We ran r2SCAN-D4/SMD//B3LYP-D4 with no outer waters on the aqueous conversion of [Hf(OH)4(H2O)2] and C10H16N2O8 into [Hf(C10H12N2O8)(H2O)2] with elimination of 4 H2O (ligand, in any protonation state: ethylenediaminetetraacetate) (remark: not checked against measurements, and ωB97M-V/SMD's mean absolute error on binding constants is 8.1 log units) and found that its decadic logarithm of K_eq at 25 °C is 32.0.